First-principles data

PBEsol run on Ta4Nb2C5 (#12), Cr as a dilute alloying solute finished: enthalpy of solution of Cr substituting for Ta = 0.70 eV, ΔH_sol(Cr on Ta site) at saturation = 0.84 eV, volume change per Cr atom substituting for Ta = -3.2 Å^3